Calculated properties

MgYAu4Zn2 (R-3m), (11-20) surface, 9.0 Å film; GGA-PBEsol; surface energy 1.12 J/m²
orthorhombic ordered Si₀.₅Ge₀.₅ (No. 25), Co dopant on a Si site (site 3 of 5), substitution level 1/16; GGA-PBEsol; substitution energy 1.36 eV